Simulation summary

r2SCAN meta-GGA run on Ti₂Ni₂GaBi (space group I4̄2d, No. 122) finished: second-order elastic constant C11 = 228 GPa, second-order elastic constant C12 = 85.3 GPa, second-order elastic constant C13 = 81.9 GPa, second-order elastic constant C33 = 224 GPa, second-order elastic constant C44 = 71.8 GPa, second-order elastic constant C66 = 72.7 GPa
r2SCAN+U run on α-nickel(II) orthosilicate finished: second-order elastic constant C11 = 233 GPa, second-order elastic constant C12 = 105 GPa, second-order elastic constant C13 = 109 GPa, second-order elastic constant C22 = 253 GPa, second-order elastic constant C23 = 112 GPa, second-order elastic constant C33 = 338 GPa
r2SCAN meta-GGA run on CaGaAlS4 (space group Cmcm) finished: second-order elastic constant C11 = 108 GPa, second-order elastic constant C12 = 24.8 GPa, second-order elastic constant C13 = 24.0 GPa, second-order elastic constant C22 = 126 GPa, second-order elastic constant C23 = 40.6 GPa, second-order elastic constant C33 = 134 GPa
r2SCAN meta-GGA run on Y₃Cu₂Zn₄ (space group C2/m, No. 12) finished: second-order elastic constant C11 = 118 GPa, second-order elastic constant C12 = 64.2 GPa, second-order elastic constant C13 = 47.9 GPa, second-order elastic constant C22 = 135 GPa, second-order elastic constant C23 = 65.7 GPa, second-order elastic constant C33 = 108 GPa
r2SCAN meta-GGA run on Ag₄GaAl₇ (space group P3̄m1, No. 164) finished: second-order elastic constant C11 = 120 GPa, second-order elastic constant C12 = 72.9 GPa, second-order elastic constant C13 = 83.4 GPa, second-order elastic constant C33 = 154 GPa, second-order elastic constant C44 = 46.3 GPa, second-order elastic constant C14 = -10.1 GPa
r2SCAN meta-GGA run on SrPt2GeSb (space group P21/m) (remark: elastically unstable) finished: second-order elastic constant C11 = 155 GPa, second-order elastic constant C12 = 69.5 GPa, second-order elastic constant C13 = 85.2 GPa, second-order elastic constant C22 = 144 GPa, second-order elastic constant C23 = 83.5 GPa, second-order elastic constant C33 = 155 GPa
r2SCAN meta-GGA run on ScRh5Ga4 (space group P4/mmm) finished: second-order elastic constant C11 = 251 GPa, second-order elastic constant C12 = 173 GPa, second-order elastic constant C13 = 157 GPa, second-order elastic constant C33 = 275 GPa, second-order elastic constant C44 = 75.2 GPa, second-order elastic constant C66 = 84.6 GPa
r2SCAN meta-GGA run on Na₂WTe₄O₁₂ (space group C2/c, No. 15) finished: second-order elastic constant C11 = 98.3 GPa, second-order elastic constant C12 = 39.9 GPa, second-order elastic constant C13 = 26.8 GPa, second-order elastic constant C22 = 58.4 GPa, second-order elastic constant C23 = 12.7 GPa, second-order elastic constant C33 = 62.7 GPa
r2SCAN+rVV10 run on AuAs₃Te₄ (space group I4/mmm, No. 139) finished: second-order elastic constant C11 = 144 GPa, second-order elastic constant C12 = 45.6 GPa, second-order elastic constant C13 = 34.2 GPa, second-order elastic constant C33 = 155 GPa, second-order elastic constant C44 = 16.9 GPa, second-order elastic constant C66 = 16.9 GPa
r2SCAN+U run on Ce(HCO2)3 (space group R3m) finished: second-order elastic constant C11 = 125 GPa, second-order elastic constant C12 = 65.9 GPa, second-order elastic constant C13 = 51.4 GPa, second-order elastic constant C33 = 118 GPa, second-order elastic constant C44 = 29.1 GPa, second-order elastic constant C14 = -8.8 GPa
r2SCAN+rVV10 run on Ba₂HfZrS₆ (space group Fm3̄m, No. 225) finished: second-order elastic constant C11 = 167 GPa, second-order elastic constant C12 = 39.2 GPa, second-order elastic constant C44 = 37.0 GPa
r2SCAN meta-GGA run on Rb₂PtH₆ (space group Fm3̄m, No. 225) finished: second-order elastic constant C11 = 25.9 GPa, second-order elastic constant C12 = 11.3 GPa, second-order elastic constant C44 = 7.9 GPa